MoNb2Ru in P4/mmm
functional: PET-OMat-S (machine-learned potential)
bulk modulus: 220 GPa

ordered Ba1.5Sr1.5PbSi0.5Ge1.5 in C2
functional: DFT (r2SCAN)
bulk modulus: 34 GPa

NaRhS2 in R-3m
functional: PET-OMat-S (machine-learned potential)
bulk modulus: 66 GPa

ThBi in P63/mmc
functional: hybrid DFT (HSE06)
bulk modulus: 72 GPa

Ba2N2Os in I4/mmm
functional: PET-OMat-S (machine-learned potential)
bulk modulus: 59 GPa

Ge2MoTi2 in P4/mbm
functional: DFT (r2SCAN)
bulk modulus: 169 GPa

AgC2Li in P-6m2
functional: DFT (r2SCAN)
bulk modulus: 44 GPa

Al2Hf5N3 in R-3m
functional: PET-MAD-S 1.6 (machine-learned potential)
bulk modulus: 160 GPa

Ba3O9Te2 in R-3m
functional: PET-OMat-S (machine-learned potential)
bulk modulus: 80 GPa

Ge4Li4Y3 in Immm
functional: PET-OMat-S (machine-learned potential)
bulk modulus: 60 GPa

MgZn5Se2Te4 in P3m1
functional: PET-OMat-S (machine-learned potential)
bulk modulus: 43 GPa

Co2Pt4AuNi in P4mm
functional: EAM (force field)
bulk modulus: 216 GPa